{"compound": "hydrogenated amorphous silicon-carbon alloy (a-SiC:H) with 42 at.% H (model composition Si40C44H60)", "system": "reaction Si-H + HF → Si-F + H2 of one molecule with one Si-H bond, at one 1.51 Å bond picked as typical, with the attacked Si bonded to 1 H and 3 C, and the leaving H to 1 Si, in the product", "method": "r2SCAN+rVV10", "remark": "the glass is a bond-switching model", "distance from the attacked Si to the molecule's F [Å]": 1.66}
{"compound": "the reaction CHC(O)O* → CO2* + CH* on Rh(211)", "method": "r2SCAN+rVV10//rev-vdW-DF2", "remark": "not checked against measurements; the slab's lower magnetic state isn't used", "reaction energy (each species adsorbed separately) [eV]": -0.81}
{"compound": "the aqueous equilibrium [Ce(SO4)(H2O)7]⁺ + SO4²⁻ ⇌ [Ce(SO4)2(H2O)6]⁻ + H2O", "system": "ligand, in any protonation state: sulfate", "method": "PBE0-D3(BJ)/SMD//B3LYP-D4 with no outer waters", "remark": "the same calculation in ωB97M-V/SMD missed its lab check; the method's mean absolute error on like measurements is 8.8 log units", "log10 of the binding constant at 25 °C": 8.3}
{"compound": "amorphous SiO2 with 4.1 OH per nm²", "system": "reaction C4H12NSi* + H2O → C4H13NOSi + H* at a full inhibitor layer of bis(dimethylamino)dimethylsilane (bound by SiMe2(NMe2)2 + H* → SiC4H12N* + C2H7N; 2.1 per nm²), 1.45 nm² cell, gas at 10 Pa", "method": "transition-state theory on rev-vdW-DF2//r2SCAN+rVV10", "remark": "r2SCAN+rVV10 missed its lab check on layers' densities and losses; one patch of a glass that a learned potential made; the loss may only thin the layer; the slab has a lower form", "log10 of the net rate per site in s⁻¹, ignoring competing reactions (150 °C)": -11.2, "log10 of the net rate per site in s⁻¹, ignoring competing reactions (250 °C)": -9.1, "log10 of the net rate per site in s⁻¹, ignoring competing reactions (350 °C)": -7.7, "log10 of the net rate per site in s⁻¹, ignoring competing reactions (450 °C)": -6.6}
{"compound": "glassy InGaZnO4", "system": "In atom (bonded to 4 O; to 5 O without the defect; 2.78 Å from the defect) at an O vacancy holding one H (charge +1; as H on metal; the missing O was bonded to 2 In, 1 Ga and 1 Zn; nearest metals In at 2.0 Å, Zn at 2.1 Å, Ga at 2.2 Å, In at 2.8 Å and Zn at 3.2 Å)", "method": "r2SCAN", "remark": "not checked against measurements; a learned potential made the glass; without the cell's charged background, about 0.2 eV higher per unit of positive charge; with the core hole its sign may differ", "initial-state In 1s binding-energy shift (relative to its element's mean in the defect-free film) [eV]": -0.03, "initial-state In 1s binding-energy shift (relative to the same atom without the defect) [eV]": 0.39}
{"compound": "Ti-substituted Pca2₁ HfO2, 25% of cation sites", "system": "fully relaxed, single Hf24Ti8O64 SQS", "method": "r2SCAN+rVV10", "mean Born effective charge of Ti [e]": 5.27, "mean Born effective charge of Hf [e]": 5.31, "mean Born effective charge of O [e]": -2.65}
{"compound": "the reaction MoCp(CO)2* → MoCp(CO)* + CO* on Mo(111)", "method": "RPBE//rev-vdW-DF2", "remark": "this method puts whole depositions too far uphill", "reaction energy (each species adsorbed separately) [eV]": -0.38}
{"compound": "O on N's site in a stack of amorphous SiO2 between TaN(001) electrodes with 4.0 more O per nm²", "system": "3.5 Å inside the electrode from interface 2, at a site bonded to 6 Ta, 8.0×10¹³ per cm²", "method": "LAK", "remark": "one site in one model; the defect moves or rebonds away from this site; only its sign was checked against measurements", "shift of the electron barrier (positive if the effective work function rises) [eV]": -0.03}